Simulation summary

With rev-vdW-DF2, we obtain for the band of the symmetric N-C stretch of CH3 bonded to N (mixed with the rock of CH3 bonded to N; 3 modes per cell) at the reacting site after the step B-O-H* + Hf(NMe2)4 → B-O-Hf(NMe2)3* + HNMe2 (earlier: BCl3 binds at O-H and loses Cl as HCl, then H2O replaces the grafted group's Cl with OH, releasing HCl (twice)) on alpha-cristobalite SiO₂ (101) surface carrying 4.9 × 10¹⁴ single silanols/cm² (1.6 nm² surface cell) (remark: not checked against measurements; the product may have lower forms) a per-cell infrared absorption intensity for light polarized normal to the surface of 17 km/mol. With r2SCAN+rVV10, we obtain for the band of the antisymmetric N-H stretch of NH2 bonded to Si (the higher in wavenumber of 2 such; one mode per cell) at the reacting site after the step N-H* + MoO2Cl2 → N-MoO2Cl* + HCl on Si(100)-(2×1):H,NH₂ (one of each per dimer, NH₂ at the same end of every dimer in a row) (1.2 nm² surface cell) (remark: not checked against measurements; the product may have lower forms) a per-cell infrared absorption intensity for light polarized normal to the surface of 1.1 km/mol. With rev-vdW-DF2, we obtain for the band of the in-plane vibration of H bonded to three Ru (the higher in wavenumber of 2 such; 2 modes per cell) at the reacting site after the step H2 → H* + H* (H2 dissociates at a bond to H) on Ru(0001)-(2×2)-O (hcp hollow, 1/4 ML) (1.0 nm² surface cell) (remark: not checked against measurements; the product may have lower forms) a per-cell infrared absorption intensity for light polarized normal to the surface of 0.0 km/mol. Calculations on the band of the antisymmetric N-H stretch of NH2 bonded to Si (one mode per cell) at the reacting site after the step N-H* + HfI4 → N-HfI3* + HI on β-Si₃N₄(0001) covered with NH₂ (6.0 nm⁻²) and NH (6.0 nm⁻²) (1.5 nm² surface cell) with rev-vdW-DF2 (remark: not checked against measurements; the product may have lower forms) yield a per-cell infrared absorption intensity for light polarized normal to the surface of 1.2 km/mol. Calculations on the band of the Ge-O stretch of OH bonded to Ge (2 modes per cell) at the reacting site after the step O-H* + HfCl4 → O-HfCl3* + HCl on Ge(100)-(2×1):H,OH (one of each per dimer, OH at the same end of every dimer in a row) (1.3 nm² surface cell) with r2SCAN+rVV10 (remark: not checked against measurements; the product may have lower forms) yield a per-cell infrared absorption intensity for light polarized normal to the surface of 28 km/mol. Calculations on the band of the antisymmetric Hf-O stretch of O bonded to three Hf and Mo (mixed with the Mo-O stretch of OH bonded to Hf and Mo; the 3rd highest in wavenumber of 3 such; one mode per cell) at the reacting site after the step O-MoF5* + H2O → O-MoF4(OH)* + HF (earlier: MoF6 binds at O-H and loses F as HF) on hydroxylated (1̄11) surface of monoclinic HfO₂ with 2.3 terminal OH/nm² and 2.3 bridging OH/nm² (1.3 nm² surface cell) with rev-vdW-DF2 (remark: not checked against measurements; other bonds also changed, which the equation doesn't show; the product may have lower forms; less sure, as it couples to atoms that were held) yield a per-cell infrared absorption intensity for light polarized normal to the surface of 16 km/mol. With PBEsol, we obtain for the band of the bend of OH bonded to Ga and In (the lower in wavenumber of 2 such; one mode per cell) at the reacting site after the step O-SiH2(NHtBu)* + H2O → O-SiH2(OH)* + tBuNH2 (earlier: SiH2(NHtBu)2 binds at O-H and loses NHtBu as tBuNH2) on amorphous InGaZnO₄ surface carrying 6.9 × 10¹⁴ OH/cm² (1.2 nm² surface cell) (remark: not checked against measurements; one small patch, and a learned potential made the glass; the product may have lower forms) a per-cell infrared absorption intensity for light polarized normal to the surface of 5.2 km/mol. Calculations on the band of the antisymmetric C-H stretch of CH3 bonded to C (2 modes per cell) at the reacting site after the step EtSH → SEt* + H* (EtSH dissociates at a bond to H) on bare Mo(110) (1.1 nm² cell) with PBEsol (remark: not checked against measurements; the product may have lower forms) yield a per-cell infrared absorption intensity for light polarized normal to the surface of 3.4 km/mol. With r2SCAN+rVV10, we obtain for the band of the Hf-Cl stretch of Cl bonded to Hf (the lower in wavenumber of 2 such; one mode per cell) at the reacting site after the step HfCl4 → HfCl3* + Cl* on bare cubic bixbyite In₂O₃(111) (1.8 nm² surface cell) (remark: not checked against measurements; the product may have lower forms) a per-cell infrared absorption intensity for light polarized normal to the surface of 24 km/mol.